## WMoSSe3 (space group Pmn21)
PET-MAD-S 1.6+D3(BJ) (machine-learned potential) results
bulk modulus: 43 GPa